First-principles data

HSE06 predicts that a random alloy of In1.5Rh0.5O3 (R-3c) has a calculated band gap with spin-orbit coupling of 2.08 eV.